First-principles data

According to r²SCAN+rVV10, Rb$_2$KCu$_2$Cl$_7$ (space group I4/mmm) has a NN Cu–Cl separation of 2.38 Å, a NN Rb–Cl separation of 3.26 Å and a NN K–Cl separation of 3.32 Å.

According to r²SCAN+U, CsK$_2$PuO$_5$ (space group Immm) has a NN Pu–O separation of 1.93 Å, a NN K–O separation of 2.71 Å and a NN Cs–O separation of 3.22 Å.

At the r2SCAN meta-GGA level, SrYAl3O7 (space group Cmm2) shows a NN Al–O separation of 1.72 Å, a NN Y–O separation of 2.24 Å and a NN Sr–O separation of 2.52 Å.

According to r2SCAN meta-GGA, TiCu$_4$Zn$_8$ (space group I4/mmm) has a Cu–Cu nearest-neighbor distance of 2.44 Å, a NN Cu–Zn separation of 2.47 Å and a NN Ti–Zn separation of 2.89 Å.

According to r2SCAN meta-GGA, Y$_8$BSe$_4$S$_3$ (space group R-3m) has a NN Y–B separation of 2.59 Å, a NN Y–S separation of 2.74 Å and a NN Y–Se separation of 2.89 Å.

According to r²SCAN+rVV10, C$_4$H$_{12}$CuN$_{10}$O$_8$ (space group P2$_1$/c) has a NN N–H separation of 1.01 Å, a NN O–N separation of 1.24 Å, a NN C–N separation of 1.30 Å and a NN Cu–N separation of 1.99 Å.

At the r²SCAN+rVV10 level, Ba$_3$CeMgS$_6$ (space group R-3c) shows a NN Mg–S separation of 2.60 Å, a NN Ce–S separation of 2.74 Å and a NN Ba–S separation of 3.15 Å.

At the r²SCAN+rVV10 level, Ho4OsBr4 (space group C2/c) shows a NN Ho–Os separation of 2.86 Å and a NN Ho–Br separation of 2.92 Å.

According to r²SCAN+U, Ca(VO)$_2$(PO$_4$)$_2$·4H$_2$O (space group P1) has a NN H–O separation of 0.97 Å, a NN P–O separation of 1.53 Å, a NN V–O separation of 1.59 Å and a NN Ca–O separation of 2.39 Å.

According to r²SCAN+rVV10, Cs4CdP2 (space group R-3m) has a NN Cd–P separation of 2.39 Å and a NN Cs–P separation of 3.48 Å.

At the r2SCAN meta-GGA level, MoP (space group Pnma) shows a NN Mo–P separation of 2.46 Å.

According to r2SCAN meta-GGA, Sr$_3$SiP$_4$ (space group Pnma) has a NN Si–P separation of 2.18 Å, a P–P nearest-neighbor distance of 2.31 Å and a NN Sr–P separation of 2.93 Å.

At the r2SCAN meta-GGA level, Zr$_2$Pd$_2$Zn (space group P4/mbm) shows a NN Zr–Pd separation of 2.66 Å and a NN Pd–Zn separation of 2.89 Å.

According to r2SCAN meta-GGA, Cu$_2$TiS$_3$ (space group C2/m) has a NN Cu–S separation of 2.25 Å and a NN Ti–S separation of 2.31 Å.

At the r²SCAN+rVV10 level, C$_{14}$H$_{18}$N$_4$O$_3$ (space group P-1) shows a NN H–N separation of 1.01 Å, a NN C–H separation of 1.08 Å, a NN C–N separation of 1.34 Å, a NN C–O separation of 1.36 Å and a C–C nearest-neighbor distance of 1.38 Å.

At the r²SCAN+rVV10 level, Ba$_5$GaI$_5$ (space group C2/m) shows a NN Ba–Ga separation of 3.24 Å and a NN Ba–I separation of 3.49 Å.